First-principles data

Q: What does PET-OMat-S (machine-learned potential) give for tetragonal W4Ag [I4/mmm, tetragonal]?
A: The cell volume per atom is 16.5 Å³/atom.